Computed values

* Sr₃MnN₃(0001) (#176), t_film = 13.0 Å: vdW-DF total magnetic moment per atom 0.2 μB per atom
* SiSn (#8), Ga_Sn defect (next to 4 Si), dopant: Ga, 12.5%: PBEsol average DOS within approximately ±0.4 eV of the Fermi level 0.155 states/eV per atom
* Pd3Ag4 (Immm): HSE06 average DOS within approximately ±0.2 eV of the Fermi level 0.220 states/eV per atom
* CoPd2 (C2/m), (001) surface, 11.9 Å film: HSE06 average DOS within approximately ±0.2 eV of the Fermi level 0.271 states/eV per atom, electron spin polarization in an energy window around EF -24.75 %, largest atomic spin magnetic moment 2.455 Bohr magnetons